Computed values

[DFT (PBEsol)] PdNiAu6 (I4/mmm), (100) surface, 4.0 Å film: surface formation energy = 1.4 J m-2
[hybrid DFT (HSE06)] AlTaY (#129), (100) surface, t_film = 8.1 Å (remark: doubtful: it includes the strain energy of another functional's geometry): surface formation energy = 1.7 J m-2
[r2SCAN+SOC] SrHfPt (P4/nmm), Zr substituting for Hf, 1 in 8: density of states N(E) averaged over approximately EF ± 0.4 eV = 0.863 states/eV per atom
[r2SCAN+SOC] Al2ZnLaSi (#107), point defect Hf(La), on 1 of 9 sublattice sites: energy of substitution = 2.7 eV
[DFT (PBEsol)] zircon-type praseodymium chromate(V), (110) surface, t_film = 5.1 Å: E_vac − EF = 4.6 eV
[hybrid DFT (HSE06)] CuBC4N4 (P-43m), Hf substituting for Cu, 1 in 4: calculated width of the largest electronic gap close to EF = 2.553 eV, calculated HOMO-LUMO gap = 0.314 eV, net μ_spin per cell = 1 μB, max. atomic spin moment ms = 0.426 μB
[r2SCAN+D3(BJ)] NbSe2 (niobium diselenide) (#194), point defect Br(Se) (site 2 of 2), on 1 of 32 sublattice sites (remark: doubtful: the cells may differ in a second way, such as a distortion that only some of them made, so their differences needn't come from the stated change): energy of substitution = -0.7 eV
[r2SCAN50] ZrHg3Se2Cl6 (#14), neutral point defect V(Hg) (site 1 of 2), 24-site supercell (remark: doubtful): calculated width of the largest electronic gap close to EF = 4.846 eV